DFT results

According to PBE+D3(BJ), a 2D sheet of monoclinic MoNbS4 in No. 8 (1 ML) has a formation energy of -1.0 eV per atom.